First-principles data

With r²SCAN, we obtain for an O atom (bonded to 1 Ga and 3 Zn; 3.05 Å from the defect) at an O vacancy holding two H (charge 0; as two H on metals; the missing O was bonded to 1 In and 2 Ga; nearest metals Ga at 1.6 Å, In at 2.2 Å, Ga at 2.5 Å, Zn at 2.9 Å and Ga at 3.6 Å) in amorphous InGaZnO₄ with a low mass density of 5.53 g cm⁻³ (remark: such values missed their lab check; a learned potential made the glass) a quadrupole coupling C_Q of ¹⁷O of -1.46 MHz and a field-gradient asymmetry η of 0.84. Calculations on randomly located silicon vacancy defects (V_Si) in titanium disilicide (TiSi₂) in #70 (concentration 4% on the silicon sublattice, 2.9 per 100 sites overall) with PBEsol yield a typical distance from Ti to the nearest Ti of 3.16 Å, a typical distance from Ti to the nearest Si of 2.53 Å and a typical distance from Si to the nearest Si of 2.51 Å. Calculations on CH₂CCHCCH₂(ads) on NiAl(110) with Al/Ni termination with rev-vdW-DF2 yield a net Bader charge on the adsorbate of -1.78 e, a work function change on adsorption (one adsorbate per 0.94 nm²) of -0.42 eV and a highest harmonic wavenumber of the adsorbate of 3036 cm-1. Calculations on neutral aqueous hydrolysis of Al(OH)F(H₂O)–OAl(OH)₂(H₂O) (a cluster mimicking Al₂O₃) at the Al–O bond (extra explicit H2O: 3, medium: pure water, reaction: hydrolysis) with ωB97M-V/SMD//B3LYP-D4 (remark: this method missed its lab check; includes the metal's uptake of water; the metal may hold too few waters; forms with a further bridge, which can be much lower, were left out) yield a Gibbs energy of the reactant complex relative to the separated reactants (25 °C) of -17.2 kJ/mol, a Gibbs energy of the transition state relative to the separated reactants (Al-O breaks and H transfer, 25 °C) of 21.1 kJ/mol and a Gibbs energy of the product complex relative to the separated reactants (25 °C) of 4.7 kJ/mol. Calculations on Si-for-Al substitution at the Σ5 (310)[001] STGB of θ-CuAl₂ (segregation site: most open Al, boundary area per solute atom = 0.91 nm²) with r²SCAN (remark: not checked against measurements) yield a segregation energy from a substitutional site in bulk CuAl2 (negative if bound) of 0.09 eV. Calculations on the vacancy-mediated jump of one Mg solute atom into an adjacent vacant Ir site in iridium (Ir) in #225 (jump distance 2.72 Å, fractional displacement (0, 0.5, 0.5)) with LAK + a wind-force scattering model (remark: the same calculation in r2SCAN missed its lab check; its sign is often wrong in transition metals) yield an electron-wind coefficient K, the wind's effective charge times the resistivity (negative if pushed along the electron flow) (current along the jump) of 27 μΩ cm. Calculations on methylsilane adsorbed on Si0.5Ge0.5(100)-(2×1), with one H on each dimer atom (1.22 nm² cell) with transition-state theory on HSE06-D3(BJ)//r2SCAN+rVV10 (remark: not checked against measurements; one random arrangement of the alloy) yield a log10 of the rate constant of molecular desorption in s⁻¹ (150 °C) of 11.7, a log10 of the rate constant of molecular desorption in s⁻¹ (250 °C) of 12.4, a log10 of the rate constant of molecular desorption in s⁻¹ (350 °C) of 12.8 and a log10 of the rate constant of molecular desorption in s⁻¹ (450 °C) of 13.0. Calculations on CH₃CH₂CH(a) → CH₃CH₂C(a) + H(a) on the Rh(111) facet with r2SCAN+rVV10//rev-vdW-DF2 (remark: not checked against measurements; the slab's lower magnetic state isn't used) yield a reaction energy (each species adsorbed separately) of -0.83 eV. With PBEsol, we obtain for perovskite LaScO3 ((110) film at -2% biaxial strain, space group Pnma, pseudocubic axes a ≤ b, single domain at 0 K and fixed strain) (remark: not checked against measurements) a permittivity between fields of ±1 MV/cm (normal to the film) of 28.7, a polarization induced by 1 MV/cm (normal to the film) of 2.46 μC/cm² and an energy density stored at 1 MV/cm (normal to the film) of 1.23 J/cm³. With transition-state theory on r2SCAN+rVV10, we obtain for the reaction Si-O + H2O → Si-OH + H-O of one molecule with one Si-O bond in amorphous Si₄₀O₇₀ (SiOₓ, x = 1.75) (single reaction site picked for a low TS: breaking bond 1.63 Å, first shell of attacked Si 4 O, first shell of leaving O 2 Si, angle at leaving atom 137°) (remark: not checked against measurements; the glass is a bond-switching model; may be several orders of magnitude too high; no tunnelling or back reaction) a log10 of the rate constant in s⁻¹ (once the molecule is beside the bond, 25 °C) of -1.2 and a log10 of the rate per bond in s⁻¹ (in equilibrium with the gas at 1 bar, 25 °C) of -1.2. Calculations on a free-standing (100) nanofilm (thickness 0.56 nm) of platinum monosilicide (PtSi) in #62 (8 atomic layers thick, terminated on each side by Si 0.96 Å above the next Pt plane before relaxation, current in the [001] direction at 300 K) with r²SCAN (remark: not checked against measurements) yield a ballistic conductance per width (Fermi level shifted by -0.2 eV) of 6.33 G₀/nm, a ballistic conductance per width (Fermi level shifted by -0.1 eV) of 6.38 G₀/nm, a ballistic conductance per width (Fermi level shifted by +0.1 eV) of 3.35 G₀/nm and a ballistic conductance per width (Fermi level shifted by +0.2 eV) of 2.63 G₀/nm. With ωB97M-V//ωB97X-D3(BJ), we obtain for the reactant complex of the gas-phase reaction MoH2Cp2 + Si(OH)2(OSiH3)2 → MoH(OSi(OH)(OSiH3)2)Cp2 + H2 (singlet; second reactant: a molecular model of a geminal silanol; surface modeled: silica) (remark: not checked against measurements) an enthalpy at 298 K relative to the separated reactants of -47.9 kJ/mol. With a mean-field microkinetic model on optB88-vdW//rev-vdW-DF2 (worse than guessing on published processes), we obtain for thermal ALD of Ni2Si on Ni-terminated δ-Ni2Si(100) (axes b < a < c) from Ni(iPr-dad)2, then SiH4 (doses: 10 Pa for 2 s then 100 Pa for 10 s, with 5 s purges, iPr-dad: 1,4-diisopropyl-1,4-diazabutadiene) (remark: this model missed its lab check; growth from the precursor alone may be false; the model has no sink for the precursor's carbon, so any that stays limits growth; saturation is unsure, as dense layers rebuild the surface; unlimited, CVD-like growth from an endless supply of gas, off the film's composition, with solid C favoured) a net Ni growth per cycle (400 °C) of 250 atoms/nm² and a net Si growth per cycle (400 °C) of 510 atoms/nm². Calculations on the O atom (of those within 4 Å) whose 1s level changes most at an O vacancy (charge +2) in amorphous 4:2:3 indium-gallium-zinc oxide with LAK ΔSCF on r2SCAN geometries (remark: not checked against measurements; a learned potential made the glass; some sites aren't minima in HSE06; some sites include a lasting rearrangement of the glass) yield a scatter (1σ) of the core-level O 1s binding-energy shift (over 21 sites) of 0.58 eV. Calculations on gaseous V(SiH3)3 (name: tris(silyl)vanadium) with ωB97M-V//ωB97X-D3(BJ) yield a change in the cation's energy on relaxing from the neutral's geometry (the cation is rearranged) of -1.60 eV and a change in the anion's energy on relaxing from the neutral's geometry of -1.64 eV. With LAK on r2SCAN geometries, we obtain for a Zn atom (bonded to 4 O at 1.89 to 2.14 Å) in amorphous 1:3:2 indium-gallium-zinc oxide (defect-free, melt-quenched sample 4) (remark: such values missed their lab check; a learned potential made the glass) a quadrupole coupling C_Q of ⁶⁷Zn of -32.9 MHz. Calculations on B on Si's site next to a vacancy of O in α-quartz SiO2 in P3221 (net spin 0 μB at charge +1 and 1 μB at charge 0, in a metastable form at charge +1) with r2SCAN + one-dimensional multiphonon theory with HSE06 coupling (remark: the carrier changes its orbital on the way; one vibration describes it poorly; such values missed their lab check badly, and real capture can be far faster) yield a direct multiphonon capture cross-section at 300 K (hole capture at charge 0) of 5.2e-18 cm². With r²SCAN, we obtain for interstitial N next to interstitial O in diamond cubic Si in Fd-3m (charge -1, Cs symmetry, atom: the defect's N, with 3 Si as neighbours) an on-site force constant (stiffest axis, with all other atoms held) of 39.8 eV/Å², an on-site force constant (middle axis, with all other atoms held) of 25.3 eV/Å² and an on-site force constant (softest axis, with all other atoms held) of 4.21 eV/Å². Calculations on the transition state of the gas-phase ligand exchange NbBr5 + Al(CH3)3 → Nb(CH3)Br4 + Al(CH3)2Br (singlet path, step 2 of 2) with ωB97X-D3(BJ) yield a Al-Br distance (bond that the reaction forms) of 2.33 Å and a Al-Br Mayer bond order (bond that the reaction forms) of 0.84. Calculations on a Ti interstitial defect in zinc-blende gallium monoarsenide in #216 (lowest-energy configuration for each charge state) with HSE06 yield a lowest principal value of the elastic dipole (positive if it expands the crystal) (charge +2, Fermi level at the valence band top) of 6.9 eV, a middle principal value of the elastic dipole (positive if it expands the crystal) (charge +2, Fermi level at the valence band top) of 6.9 eV and a highest principal value of the elastic dipole (positive if it expands the crystal) (charge +2, Fermi level at the valence band top) of 7.8 eV. With HSE06, we obtain for an O-site vacancy in monoclinic gallium sesquioxide (lowest-energy configuration for each charge state) (remark: its two charges lie on unlike sites or axes; not checked against measurements) a transition level above the valence band top at a hydrostatic volume change of -1.5% (+2/0) of 2.704 eV, a transition level above the valence band top at a hydrostatic volume change of +1.5% (+2/0) of 2.837 eV, a transition level above the valence band top at -2% biaxial strain in the (001) plane (+2/0) of 2.667 eV, a transition level above the valence band top at +2% biaxial strain in the (001) plane (+2/0) of 2.809 eV, a transition level above the valence band top at -1% strain under uniaxial stress along [100] (+2/0) of 2.798 eV and a transition level above the valence band top at +1% strain under uniaxial stress along [100] (+2/0) of 2.742 eV. Calculations on the reaction AlCl3(g) → AlCl2* + Cl* (dissociative adsorption; AlCl2 goes to the N atom and Cl to the Al atom) at two bonded surface atoms (bare Al and bare N) on bare AlN(101̄0) (slab model with a 1.23 nm² lateral cell) with r2SCAN+rVV10 yield a Al-N distance at the transition state (a bond that the reaction forms) of 1.92 Å, a Cl-Al distance at the transition state (a bond that the reaction forms) of 2.15 Å, a Al-Cl distance at the transition state (a bond that the reaction breaks) of 3.06 Å and a lower bound on the transition state's imaginary frequency of 40 cm-1. With r2SCAN+rVV10//rev-vdW-DF2, we obtain for SiH on the Sc/Si-terminated ScSi(010) surface (c < a < b setting) (remark: the same calculation in rev-vdW-DF2 missed its lab check; the program warned about an electronic state) a formation energy (against SiH4(g) and H2(g)) of -0.85 eV. Calculations on HCl adsorbed on a-Si₂N₂O (1.7 NH₂ nm⁻², 3.4 OH nm⁻², 3.4 NH nm⁻²) (intact molecule, surface coverage 0.85 nm^-2) with HSE06-D3//r2SCAN+rVV10 (remark: not checked against measurements; one small patch, and a learned potential made the glass; the surface is metastable, as it has a lower form; at best metastable, as a reacted form is lower in r2SCAN+rVV10) yield an adsorption energy (negative if bound) of -0.61 eV.